Sc5Co4Pb (P4/mmm)
functional: SevenNet-l3i5 (machine-learned potential)
bulk elastic modulus: 103 GPa

Zn5Ag (P-62m, hexagonal)
functional: SOGGA
bulk elastic modulus: 110 GPa

MnCo8 (I4/mmm)
functional: SevenNet-l3i5 (machine-learned potential)
bulk elastic modulus: 78 GPa

InLa5Se4 (I4/m, tetragonal)
functional: PET-OMat-S (machine-learned potential)
bulk elastic modulus: 56 GPa

PbPdTi (F-43m, cubic)
functional: LDA
bulk elastic modulus: 133 GPa

IrPtNi2Al4 (R-3m)
functional: PBEsol
bulk elastic modulus: 195 GPa

Al2Ag2MgCa (P-3m1, trigonal)
functional: SevenNet-0 (machine-learned potential)
remark: doubtful: it relaxed to a cell whose proportions differ from the given one's by over 8%
bulk elastic modulus: 49 GPa

SnGeO4 (I41/amd, tetragonal)
functional: r²SCAN
bulk elastic modulus: 205 GPa

Bi2YS4Cl (C2/m), on the lattice of Bi2InS4Cl
functional: PET-OMAD-S (machine-learned potential)
bulk elastic modulus: 61 GPa

InRbS2 (R-3m, rhombohedral)
functional: PET-OMat-S (machine-learned potential)
bulk elastic modulus: 42 GPa

CaSbO3 (C2/m, monoclinic), in the unit cell of SrSbO3
functional: r²SCAN
bulk elastic modulus: 111 GPa

PdCo3Fe (P21/m, monoclinic)
functional: EAM (force field)
bulk elastic modulus: 166 GPa

neptunium (P4/nmm, tetragonal)
functional: PBEsol
bulk elastic modulus: 209 GPa
experimental value: Np (α, Pnma): bulk modulus 118 GPa (298 K, high-pressure X-ray diffraction)

ZnHg2Cd3S6 (P3m1, trigonal)
functional: MACE-MPA-0 (machine-learned potential)
bulk elastic modulus: 51 GPa

Ca3Ag2Ga (P4/mmm)
functional: PBEsol
bulk elastic modulus: 42 GPa

W4MoTa (C2/m, monoclinic)
functional: PET-MAD-S 1.6 (machine-learned potential)
bulk elastic modulus: 211 GPa

W5NbTa4 (P4/mmm, tetragonal)
functional: PET-OMat-S (machine-learned potential)
bulk elastic modulus: 234 GPa

Sn3RuY3Ge2 (P-62m, hexagonal)
functional: PET-MAD-S 1.6 (machine-learned potential)
bulk elastic modulus: 79 GPa

Sn3Y (I4/mmm, tetragonal)
functional: r²SCAN
bulk elastic modulus: 59 GPa

CuLiSO4 (I-4, tetragonal)
functional: PBEsol
bulk elastic modulus: 55 GPa

Hf6Zn4CdSi (Cmmm)
functional: r²SCAN
bulk elastic modulus: 117 GPa

CuAu7 (Fmmm, orthorhombic)
functional: r²SCAN
bulk elastic modulus: 154 GPa

PdNiSi2O8 (Imm2, orthorhombic)
functional: PET-MAD-S 1.6 (machine-learned potential)
bulk elastic modulus: 262 GPa

Co2AlTi (P4/mmm, tetragonal)
functional: PBEsol
bulk elastic modulus: 193 GPa

Pb3GeSe4 (I4/mmm, tetragonal)
functional: MACE-MPA-0 (machine-learned potential)
bulk elastic modulus: 47 GPa

Ni2Ba3O6 (I4/mmm, tetragonal)
functional: MACE-MPA-0 (machine-learned potential)
bulk elastic modulus: 86 GPa

CuAsN2 (I-42d, tetragonal)
functional: r²SCAN
bulk elastic modulus: 171 GPa

Ga4CdP4Se (Cm, monoclinic)
functional: SevenNet-0 (machine-learned potential)
bulk elastic modulus: 66 GPa

Ba4SbAsBr2 (I-4m2, tetragonal), in the unit cell of Sr4SbAsBr2
functional: PBEsol
bulk elastic modulus: 50 GPa

V2MoIr9 (P4/mmm)
functional: PBEsol
bulk elastic modulus: 359 GPa

Nb3Ta2 (I4/mmm, tetragonal)
functional: PET-OMat-S (machine-learned potential)
bulk elastic modulus: 175 GPa

BiTi2Sc2Sb (I4mm, tetragonal)
functional: PET-MAD-S 1.6 (machine-learned potential)
bulk elastic modulus: 72 GPa